DFT results

crystal & symmetry & case & functional & result \\
\hline
orthorhombic CsAgCl2 & - & - & r²SCAN+rVV10 & density 4.47 g/cm³; energy above competing phases -10 meV/atom; cohesive energy 3.16 eV/atom \\
Co4OCl6 & F-43m & - & r²SCAN+U & density 3.01 g/cm³ \\
CaBe2Ge2-type SrPd2Sb2 & - & - & r2SCAN & density 7.70 g/cm³; energy above competing phases -26 meV/atom; cohesive energy 3.85 eV/atom; states at Fermi level 0.41 per eV per atom \\
cubic Rb2AlCrF6 & Fm-3m & - & r²SCAN+U & density 4.07 g/cm³; energy above competing phases 171 meV/atom \\
Ta2V3Co & P63/mmc & - & r2SCAN & density 11.07 g/cm³; energy above competing phases -17 meV/atom; cohesive energy 5.95 eV/atom; states at Fermi level 0.68 per eV per atom \\
orthorhombic Hf4NiIr3 & Amm2 & - & r2SCAN & density 16.09 g/cm³; energy above competing phases 20 meV/atom; cohesive energy 7.33 eV/atom; states at Fermi level 0.32 per eV per atom \\
monoclinic ThCH & C2/m & spin-paired calculation & r2SCAN & density 9.08 g/cm³; cohesive energy 5.73 eV/atom; states at Fermi level 0.435 per eV per atom \\
CaRu3B2 & P6/mmm & - & r2SCAN & density 7.66 g/cm³; cohesive energy 5.85 eV/atom; states at Fermi level 0.67 per eV per atom \\
hexagonal manganese monochloride & P63/mmc & - & r²SCAN+U & density 2.99 g/cm³; energy above competing phases 368 meV/atom \\
hexagonal Ta3W2Si3 & P63/mcm & - & PBE & density 13.32 g/cm³; energy above competing phases 60 meV/atom; cohesive energy 7.24 eV/atom; states at Fermi level 0.67 per eV per atom \\
tetragonal Na2SrP4O12 & P4/nbm & - & r2SCAN & density 3.08 g/cm³; energy above competing phases -4 meV/atom; cohesive energy 5.29 eV/atom \\
tetragonal NaTi2SbO6 & P4mm & - & r²SCAN+U & density 4.36 g/cm³; energy above competing phases 45 meV/atom \\